{"formula": "tetragonal TiF4", "sg": "I4/mmm", "xc": "PBE+D3(BJ)", "⟨ε∞⟩": 2.920, "zero-frequency electronic refractive index (directional average)": 1.709, "optical anisotropy Δn (ne − no)": 0.026}